Computed values

Calculations on a 2D slab of monoclinic HfZr2VSe8 [C2/m, monoclinic] (2 layers) with PBE+D3(BJ) yield a nearest-neighbor distance averaged over all atoms of 2.593 Å, a separation of the outermost nuclei along the surface normal of 9.300 Å and an average spacing between neighboring layers of 6.012 Å.